Calculated properties

Crystal, Symmetry, Functional, Result
trigonal Ga₄Te₃Se, P3m1, MACE-MPA-0+D3(BJ) (machine-learned potential), lowest optical phonon at the zone centre (negative if imaginary) 23.44 cm⁻¹
FeSi2, Fm-3m, HSEsol, lowest optical phonon at the zone centre (negative if imaginary) 286.9 cm⁻¹
orthorhombic Rb₃AgI₂, Immm, PET-MAD-S 1.6 (machine-learned potential), lowest optical phonon at the zone centre (negative if imaginary) 24.81 cm⁻¹
hexagonal CaCdOS, P6₃mc, GGA-PBEsol, lowest optical phonon at the zone centre (negative if imaginary) 48.99 cm⁻¹; mean electronic relative permittivity 5.171; long-wavelength refractive index (mean over directions) 2.274; birefringence (extraordinary less ordinary index) -0.072